When amorphous solid Rh65C35 (melt-quench model, fixed atomic positions) is calculated with PBEsol + Kubo-Greenwood (remark: the same calculation in r2SCAN missed its lab check on glasses; some light atoms bonded to each other; a learned potential made the glass), the residual (temperature-independent) part of the resistivity is 137 micro-ohm cm.